First-principles data

Crystal & Space group & Case & Method & Remark & Ratio to the bulk's conductivity (at the same constant relaxation time) \\
\hline
IrAl & Pm-3m & free-standing 1.84 nm diameter [110] nanowire, 84 atoms per repeat, as Al42Ir42, 300 K, current along the wire & PBEsol on rescaled r2SCAN geometries & not checked against measurements & 0.492 \\
tungsten & No. 229 & unsupported (111) film with a thickness of 0.46 nm, made, 5 atomic layers, 300 K, current along [1-21] & PBEsol + non-self-consistent spin-orbit coupling on rescaled r2SCAN geometries & not checked against measurements; very sensitive to the Fermi level & 0.0634 \\
CoAl & Pm-3m & free-standing 0.41 nm thick (111) film, 5 atomic layers, both faces Al-terminated, 300 K, current along [1-21] & DFT-PBEsol & not checked against measurements & 1.07 \\